one-shot HSE06 on r²SCAN+rVV10 orbitals and geometries predicts that an isolated slab of 8 cation layers cleaved from bulk α-Al₂O₃ (corundum, R-3c) along the (0001) plane (indexed on a 4.8 × 4.8 × 13.0 Å cell, with 1 × (O replaced by NH) on each face per 20 Å² cell) (remark: this method missed its lab check; sensitive to the arrangement of H; the k-mesh can miss a band edge) has an average bulk-referenced IP of the two surfaces of 7.17 eV.
r²SCAN-D4//ωB97X-D3(BJ) predicts that gaseous GaMe(NH2) (name: amido(methyl)gallium) (remark: not checked against measurements) has a VIE of 7.59 eV, an adiabatic ionisation potential (AIP) of 6.37 eV, an electron affinity (vertical) of 0.65 eV, an AEA of 1.07 eV and a VDE (anion) of 1.35 eV.
r²SCAN+rVV10 predicts that the band of the twist of CH2 bonded to two C (mixed with the rock of CH3 bonded to C; bend of CH bonded to two C and Ru; one mode per cell) at the reacting site after the step O-H* + Ru(EtCp)(dmpd) → O-Ru(EtCp)* + Hdmpd (dmpd = 2,4-dimethylpentadienyl) on low-cristobalite SiO₂(101) (single-silanol coverage: 4.9 nm⁻²) (1.6 nm² cell) (remark: the product may have lower forms) has a relative contribution of the named vibration to the band of 53 %.
TASK on r²SCAN geometries gives GaAs (F-43m) with Bi on 3.12% of the As sites (6.9×10²⁰ cm⁻³) (periodic array of neutral dopants, at the undoped r2SCAN lattice, no spin-orbit coupling) (remark: the same calculation in HSE06 missed its lab check) a computed ΔEg on doping (host-like band edges) of -0.093 eV.
PBEsol ΔSCF on HSE06 geometries predicts that a Hf atom (bonded to 7 O at 2.00 to 2.22 Å; 2.6 Å from the defect's centre; 1.5 Å into the monoclinic HfO2 from the interface) at interstitial H (charge +1; 0.4 Å into the amorphous SiO2 from the interface) in a stack of interface model of monoclinic HfO₂(001) on a-SiO₂ (remark: atoms' shifts narrowly missed their lab check; one small model of the interface; the frozen core made Hf's shifts 21% too large in test molecules) has a Hf 4f core-level shift (CLS) referenced to the same atom in the defect-free cell of 0.69 eV, an initial-state Hf 4f binding energy shift relative to the same atom in the defect-free structure of 0.70 eV and a screening part of the defect-induced Hf 4f core-level shift (same atom, with vs. without the defect) of -0.01 eV.
r2SCAN meta-GGA gives Ge (Fd-3m) with Te on 0.463% of the Ge sites (2.0×10²⁰ cm⁻³) (periodic array of neutral dopants, at the undoped r2SCAN lattice, no spin-orbit coupling, conduction band edge taken at L) (remark: not checked against measurements; its carriers are neither clearly free nor bound) a ΔEV on doping (host-core aligned) of -0.031 eV, a valence-band-edge spectral weight after doping of 99 %, an atom-projected weight of Te at the valence band edge EV of 0.6 %, a valence band edge spin splitting (minority minus majority) of 0.000 eV, a change in CBM energy due to doping, with the host atom cores as reference of -0.052 eV and a spectral weight retained by the conduction band edge of 95 %.
PBEsol ΔSCF on r²SCAN+rVV10 geometries predicts that an O atom (in C5H7O2; bonded to C, and to 2 Hf of the surface) of reacted acetylacetone (enol) (split into C5H7O2 (on Hf) and H (on N)) on aminated monoclinic HfO2(001), with 3.8 bridging NH2 and 3.8 bridging OH per nm² (coverage 0.95 per nm²) (remark: not checked against measurements; the surface is metastable, as it has a lower form; other products may be lower) has an O 1s binding energy shift relative to O bonded to C in gas-phase acetylacetone of -0.68 eV.
DD-PBE0 on HSE06 geometries gives an In vacancy (V_{In}) in zinc-blende InP (F-43m, cubic) (charge 0, spin 1/2, about Cs symmetry, nucleus: In with 4 P at 2.56 to 2.57 Å, 4.36 Å from the atom with the most spin, mean of 2 alike) (remark: a lower, rearranged state exists; the state is in doubt; the isotropic part lacks core polarization) an A_iso(¹¹⁵In) of 219 MHz and a ¹¹⁵In anisotropic HF coupling A_aniso (A∥ = A_iso + 2A_aniso) of 6.91 MHz.
rev-vdW-DF2 predicts that atomic B on the Si-terminated C54-TiSi2(111) surface (axes a < b < c, 1.5 B atoms/nm², most stable site) (remark: the clean surface is partly reconstructed) has a largest atomic displacement in the host lattice of 1.08 Å and a lattice distortion energy of the host of 1.08 eV.
PBE0-D3(BJ)/SMD//B3LYP-D4 predicts that the aqueous cleavage of the Si-N bond of Si(SiH3)(NH2)2-NHSiH3 (a cluster model of silicon-rich nitride) by water (3 further explicit waters, in pure water, associative path) (remark: this method missed its lab check) has a ΔG of the reactant complex vs. separated reactants (25 °C) of 7.8 kJ/mol, a free energy of the Si–O bond-forming transition state TS1 relative to the isolated reactants at 25 °C of 67.4 kJ/mol, a free energy of intermediate 1 (adduct) at 25 °C with respect to the separated reactants of -10.2 kJ/mol, a Gibbs free energy change from the isolated reactants to the second transition state (hydrogen transfer) at 25 °C of 26.0 kJ/mol, a G_rel of intermediate 2 (adduct, 25 °C, reference: reactants at infinite separation) of 26.6 kJ/mol and a relative free energy ΔG of the adduct INT3 at 25 °C with the separated reactants as reference of 8.3 kJ/mol.
r²SCAN with a full core hole gives an O atom (of a hydroxyl; neighbours Zn at 2.00 Å (which has 4 O), Zn at 2.12 Å (5 O), Zn at 2.19 Å (5 O); H at 0.990 Å; 0.99 Å from the defect) at interstitial H (charge +1; as a hydroxyl; nearest metals Zn at 2.4 Å, Zn at 2.5 Å, Zn at 2.6 Å, Zn at 2.8 Å and Zn at 2.9 Å) in amorphous mixed oxide of indium, gallium and zinc in the atomic proportions 1:3:6 (1 eV broadening, energy scale calibrated to ZnO's measured peak) (remark: such values missed their lab check; a learned potential made the glass; includes a lasting rearrangement of the glass) an onset energy of the oxygen K-edge NEXAFS spectrum at the 0.25 Mb level of 533.56 eV, an O K-edge XAS centroid (528–548 eV) of 539.26 eV, an O K-edge XAS peak position (1st of 2 peaks) of 535.4 eV and an O K-edge absorption peak energy (2nd of 2 peaks) of 537.7 eV.
r²SCAN+rVV10 on r²SCAN geometries gives Ru interstitial in hydrogenated amorphous silicon carbonitride (a-SiCN:H, 39 at.% H) (charge -1, Fermi level at mid-gap, mean over cells' lowest sites) (remark: not checked against measurements; the glass is a bond-switching model) a dissolution energy relative to bulk Ru of 2.86 eV and a solution energy referenced to the isolated Ru atom of -3.81 eV.